tetragonal Ca2Mg5As3N2 [I4/mmm], neutral C interstitial, 24-atom cell, from the pure elements by HSE (remark: doubtful: it includes the strain energy of another functional's geometry) => ΔEf 2.03 eV
orthorhombic AgAlO2 [Pna21], Cu substituting for Ag, 1 in 8 by HSE (remark: doubtful: a label or description may not fit the structure that was computed) => mean distance between the dopant and its 4 nearest neighbours 2.221 Å
R-phase BiFeO3, Li substituting for Bi, 1 in 8 by GGA-PBEsol => substitution energy E_sub -0.68 eV
tetragonal HfGeO4 [P-421m], Ga substituting for Ge, 1 in 4 by GGA-PBEsol => substitution energy E_sub 1.12 eV